1. amorphous indium gallium oxide with an atomic In:Ga ratio of 1:2, Ga atom (bonded to 5 O; to 4 O without the defect; 3.72 Å from the defect) at an O vacancy with one H 2.3 Å away (charge -1; as H on metal; the missing O was bonded to 1 In and 3 Ga; the metals nearest to the vacant site are Ga at 1.6 Å, Ga at 1.7 Å, Ga at 2.3 Å, In at 2.7 Å and Ga at 3.3 Å): HSE06 on r2SCAN geometries (remark: such values missed their lab check; a learned potential made the glass; metals trap two of the electrons, and in HSE06 such forms are almost never as stable as charge +1) gallium-71 quadrupolar coupling C_Q -7.5 MHz
2. amorphous InGaZnO4, Ga atom (bonded to 5 O; 3.29 Å from the defect) at an O vacancy (charge +2; the missing O was bonded to 2 In and 2 Ga; nearest metals In at 2.2 Å, Ga at 2.3 Å, Ga at 2.4 Å, In at 2.7 Å and Ga at 3.3 Å): r2SCAN meta-GGA (remark: such values missed their lab check; a learned potential made the glass) gallium-71 quadrupolar coupling C_Q 15.1 MHz, η_Q 0.33
3. amorphous indium gallium oxide with an atomic In:Ga ratio of 1:5, Ga atom (bonded to 4 O; 3.75 Å from the defect) at interstitial H (charge -1; as H on metal; nearest metals Ga at 1.6 Å, Ga at 2.9 Å, In at 3.4 Å, In at 3.4 Å and Ga at 3.5 Å): HSE06 on r2SCAN geometries (remark: such values missed their lab check; a learned potential made the glass; usually not the lowest form at this charge) gallium-71 quadrupolar coupling C_Q -15.7 MHz
4. amorphous InGaZnO_x (In/Ga/Zn molar ratio 1/4/1), Ga atom (bonded to 4 O; 3.47 Å from the defect) at interstitial H (charge +1; as a hydroxyl; nearest metals Ga at 2.4 Å, Zn at 2.5 Å, In at 2.6 Å, In at 2.8 Å and Zn at 3.4 Å): LAK on r2SCAN geometries (remark: such values missed their lab check; a learned potential made the glass) gallium-71 quadrupolar coupling C_Q 18.6 MHz
5. amorphous gallium zinc oxide with an atomic Ga:Zn ratio of 1:1, Ga atom (bonded to 4 O; 3.81 Å from the defect) at interstitial H (charge +1; as a hydroxyl; nearest metals Ga at 2.4 Å, Zn at 2.7 Å, Ga at 2.8 Å, Zn at 2.8 Å and Ga at 3.4 Å): HSE06 on r2SCAN geometries (remark: such values missed their lab check; a learned potential made the glass) gallium-71 quadrupolar coupling C_Q -21.1 MHz
6. amorphous gallium zinc oxide with an atomic Ga:Zn ratio of 2:1, Ga atom (bonded to 4 O at 1.80 to 1.88 Å), no defects, quench #3: LAK on r2SCAN geometries (remark: such values missed their lab check; a learned potential made the glass) gallium-71 quadrupolar coupling C_Q -17.3 MHz
7. amorphous In-Ga-Zn oxide (In:Ga:Zn = 1:2:1), Ga atom (bonded to 5 O at 1.86 to 2.08 Å), defect-free, quenched sample 5: LAK on r2SCAN geometries (remark: such values missed their lab check; a learned potential made the glass) gallium-71 quadrupolar coupling C_Q -16.1 MHz
8. amorphous InGaZnO_x (In/Ga/Zn molar ratio 1/1/2), Ga atom (neighbours O at 1.91, 1.92, 1.95 and 1.96 Å; H at 1.66 Å; nearest metal Ga at 3.17 Å; 1.66 Å from the defect) at interstitial H (charge -1; as H on metal; nearest metals Ga at 1.7 Å, In at 1.9 Å, Zn at 2.8 Å, Zn at 2.9 Å and Zn at 3.2 Å): HSE06 on r2SCAN geometries (remark: such values missed their lab check; a learned potential made the glass; usually not the lowest form at this charge) gallium-71 quadrupolar coupling C_Q -15.7 MHz, η_Q 0.59
9. amorphous InGaZnO_x (In/Ga/Zn molar ratio 2/3/1), Ga atom (bonded to 4 O; 2.42 Å from the defect) at an O vacancy holding two H (charge 0; as two H on metals; the missing O was bonded to 1 In and 2 Ga; nearest metals Ga at 1.8 Å, In at 2.2 Å, Ga at 2.4 Å, Ga at 3.4 Å and Ga at 3.8 Å): LAK on r2SCAN geometries (remark: such values missed their lab check; a learned potential made the glass) gallium-71 quadrupolar coupling C_Q 28.1 MHz
10. amorphous In-Ga oxide (In:Ga = 2:1), Ga atom (bonded to 4 O; 3.48 Å from the defect) at interstitial H (charge -1; as H on metal; nearest metals Ga at 1.6 Å, In at 2.5 Å, In at 2.8 Å, In at 3.0 Å and Ga at 3.2 Å): r2SCAN meta-GGA (remark: such values missed their lab check; a learned potential made the glass; usually not the lowest form at this charge) gallium-71 quadrupolar coupling C_Q -20.8 MHz, η_Q 0.40
11. amorphous gallium zinc oxide with an atomic Ga:Zn ratio of 5:1, Ga atom (bonded to 5 O; to 4 O without the defect; 3.32 Å from the defect) at interstitial H (charge -1; as a hydroxyl; nearest metals Ga at 2.2 Å, Zn at 2.5 Å, Ga at 2.5 Å, Ga at 2.7 Å and Ga at 3.1 Å): LAK on r2SCAN geometries (remark: such values missed their lab check; a learned potential made the glass; metals trap two of the electrons; includes a lasting rearrangement of the glass) gallium-71 quadrupolar coupling C_Q 9.9 MHz
12. amorphous Ga-Zn oxide (Ga:Zn = 1:2), Ga atom (bonded to 4 O at 1.84 to 1.88 Å), defect-free, quenched sample 4: LAK on r2SCAN geometries (remark: such values missed their lab check; a learned potential made the glass) gallium-71 quadrupolar coupling C_Q -17.8 MHz
13. amorphous InGaZnO_x (In/Ga/Zn molar ratio 3/2/1), Ga atom (bonded to 4 O at 1.81 to 1.88 Å) (the lower in coupling of 2 such), no defects, quench #4: r2SCAN with semicore states (remark: such values missed their lab check; a learned potential made the glass) gallium-71 quadrupolar coupling C_Q -11.7 MHz
14. amorphous indium gallium oxide with an atomic In:Ga ratio of 1:1, Ga atom (bonded to 4 O at 1.84 to 1.87 Å), no defects, quench #5: r2SCAN with semicore states (remark: such values missed their lab check; a learned potential made the glass) gallium-71 quadrupolar coupling C_Q -20.6 MHz
15. amorphous In-Ga-Zn oxide (In:Ga:Zn = 1:3:2), Ga atom (bonded to 4 O at 1.80 to 1.86 Å) (the higher in coupling of 2 such), defect-free, quenched sample 6: LAK on r2SCAN geometries (remark: such values missed their lab check; a learned potential made the glass) gallium-71 quadrupolar coupling C_Q 7.5 MHz
16. amorphous Ga-Zn oxide (Ga:Zn = 1:5), Ga atom (bonded to 4 O; 3.09 Å from the defect) at an O vacancy (charge +2; the missing O was bonded to 1 Ga and 3 Zn; nearest metals Zn at 2.0 Å, Zn at 2.4 Å, Zn at 2.6 Å, Ga at 2.6 Å and Zn at 3.0 Å): LAK on r2SCAN geometries (remark: such values missed their lab check; a learned potential made the glass) gallium-71 quadrupolar coupling C_Q -8.6 MHz
17. amorphous Ga2O3, Ga atom (bonded to 4 O and 1 H; to 5 O without the defect; 1.74 Å from the defect) at an O vacancy holding two H (charge +2; as one H on metal and a hydroxyl; the missing O was bonded to 3 Ga; nearest metals Ga at 1.8 Å, Ga at 1.9 Å, Ga at 2.3 Å, Ga at 3.0 Å and Ga at 3.7 Å): LAK on r2SCAN geometries (remark: such values missed their lab check; a learned potential made the glass) gallium-71 quadrupolar coupling C_Q -9.0 MHz
18. amorphous In-Ga-Zn oxide (In:Ga:Zn = 2:1:1), Ga atom (bonded to 4 O; 3.23 Å from the defect) at an O vacancy holding one H (charge -1; as H on metal; the missing O was bonded to 3 In and 1 Zn; nearest metals In at 1.8 Å, In at 2.1 Å, Zn at 2.2 Å, In at 2.3 Å and Ga at 3.2 Å): r2SCAN meta-GGA (remark: such values missed their lab check; a learned potential made the glass; it may ionize in a larger cell; metals trap two of the electrons, and in HSE06 such forms are almost never as stable as charge +1) gallium-71 quadrupolar coupling C_Q 13.8 MHz, η_Q 0.89